Formula; Symmetry; Functional; net magnetization [μB per atom]
K₃Cu₅Te₄; P3̄m1, No. 164; HSE06+D3; 0.00
Ba₂Sr₂BeO₅; P1̄, No. 2; r2SCAN meta-GGA; 0.00